DFT results

CaAg2SiTe4 (space group No. 121) | r2SCAN+rVV10 shifted to the HSE06 gap | index of refraction at 589 nm for light polarized perpendicular to the c-axis: 3.19 | refractive index at 589 nm for light polarized along c: 3.24
AgGa2AsSe2 (space group I-4m2) | r2SCAN+rVV10 shifted to the HSE06 gap | index of refraction at 589 nm for light polarized perpendicular to the c-axis: 3.07 | refractive index at 589 nm for light polarized along c: 3.29
Pb2MgNpO8 (space group No. 65) | r2SCAN shifted to the HSE06 gap | na(589 nm): 2.17 | refractive index n along [010] at λ = 589 nm: 2.18 | refractive index at 589 nm for light polarized along c: 2.34
ordered Hg0.5Cd0.5At2 (space group No. 115) | r2SCAN shifted to the HSE06 gap + SOC | index of refraction at 589 nm for light polarized perpendicular to the c-axis: 2.98 | refractive index at 589 nm for light polarized along c: 3.05
Cs2Bi2ZnS5 (space group Pnma) | r2SCAN shifted to the HSE06 gap + SOC | na(589 nm): 2.76 | refractive index n along [010] at λ = 589 nm: 3.19 | refractive index at 589 nm for light polarized along c: 3.22
SrZn2F6 (space group No. 162) | r2SCAN shifted to the HSE06 gap | index of refraction at 589 nm for light polarized perpendicular to the c-axis: 1.46 | refractive index at 589 nm for light polarized along c: 1.45
C13H11N3O2Os (space group No. 2) | r2SCAN+rVV10 shifted to the HSE06 gap | refractive index for 589 nm light polarised at an angle of 25° to the a-axis: 1.74 | n (λ = 589 nm, E at 21° to b): 2.12 | RI at 589 nm (18° from the c axis): 2.26
CsNpSeS (space group P-3m1) | r2SCAN+rVV10 shifted to the HSE06 gap | index of refraction at 589 nm for light polarized perpendicular to the c-axis: 2.84 | refractive index at 589 nm for light polarized along c: 2.37
NaCuThS3 (space group No. 63) | r2SCAN shifted to the HSE06 gap | na(589 nm): 2.60 | refractive index n along [010] at λ = 589 nm: 2.36 | refractive index at 589 nm for light polarized along c: 2.61
C2H7N4SBr (space group No. 2) | r2SCAN+rVV10 shifted to the HSE06 gap | refractive index for 589 nm light polarised at an angle of 45° to the a-axis: 1.64 | n (λ = 589 nm, E at 30° to b): 1.92 | RI at 589 nm (33° from the c axis): 2.01
GaMo3S6 (space group No. 44) | r2SCAN shifted to the HSE06 gap | na(589 nm): 3.97 | refractive index n along [010] at λ = 589 nm: 4.06 | refractive index at 589 nm for light polarized along c: 3.94
Tl6I5Br (space group No. 12) | r2SCAN shifted to the HSE06 gap + SOC | refractive index for 589 nm light polarised at an angle of 41° to the a-axis: 2.75 | RI at 589 nm (21° from the c axis): 2.76 | refractive index n along [010] at λ = 589 nm: 2.77
BaPdPtO6 (space group P312) | r2SCAN shifted to the HSE06 gap | index of refraction at 589 nm for light polarized perpendicular to the c-axis: 0.51 | refractive index at 589 nm for light polarized along c: 1.94
Bi2S2ICl (space group No. 25) | r2SCAN shifted to the HSE06 gap + SOC | na(589 nm): 3.88 | refractive index n along [010] at λ = 589 nm: 4.87 | refractive index at 589 nm for light polarized along c: 3.39
Li4HgSb2 (space group R-3m) | r2SCAN+rVV10 shifted to the HSE06 gap | index of refraction at 589 nm for light polarized perpendicular to the c-axis: 2.58 | refractive index at 589 nm for light polarized along c: 4.96
K2Zn3SnP4 (space group Cm) | r2SCAN shifted to the HSE06 gap | RI (589 nm, ⊥ bc plane): 2.92 | refractive index n along [010] at λ = 589 nm: 3.13 | refractive index at 589 nm for light polarized along c: 3.28
Cu2SiSe2S (space group Cmc21) | r2SCAN shifted to the HSE06 gap | na(589 nm): 3.29 | refractive index n along [010] at λ = 589 nm: 3.11 | refractive index at 589 nm for light polarized along c: 3.43
NaAgBe2Cl6 (space group C2/c) | r2SCAN shifted to the HSE06 gap | RI at 589 nm (32° from the c axis): 1.73 | refractive index n along [010] at λ = 589 nm: 1.74 | refractive index for 589 nm light polarised at an angle of 44° to the a-axis: 1.75
beta-NaBH4 (space group No. 137) | r2SCAN shifted to the HSE06 gap | index of refraction at 589 nm for light polarized perpendicular to the c-axis: 1.59 | refractive index at 589 nm for light polarized along c: 1.58; vs experimental value: NaBH4 (Fm-3m): refractive index 1.547 (at 589 nm); NaBH4 (cubic, Fm-3m): refractive index 1.542 (at 589 nm)
SrScNpO6 (space group P-31c) | r2SCAN shifted to the HSE06 gap + SOC | index of refraction at 589 nm for light polarized perpendicular to the c-axis: 2.15 | refractive index at 589 nm for light polarized along c: 1.96
Na2HAt (space group No. 129) | r2SCAN shifted to the HSE06 gap + SOC | index of refraction at 589 nm for light polarized perpendicular to the c-axis: 2.02 | refractive index at 589 nm for light polarized along c: 2.03
K2Er2HfSe6 (space group No. 12) | r2SCAN+rVV10 shifted to the HSE06 gap | RI (λ = 589 nm, ⊥ ab plane): 2.36 | na(589 nm): 2.66 | refractive index n along [010] at λ = 589 nm: 2.68
SbPS4 (space group No. 2) | r2SCAN+rVV10 shifted to the HSE06 gap | refractive index at 589 nm nearly normal to the ac plane: 2.63 | RI at 589 nm (6° from the c axis): 2.63 | na(589 nm): 2.88
Rb3ErNb2O8 (space group No. 164) | r2SCAN shifted to the HSE06 gap | index of refraction at 589 nm for light polarized perpendicular to the c-axis: 1.79 | refractive index at 589 nm for light polarized along c: 1.85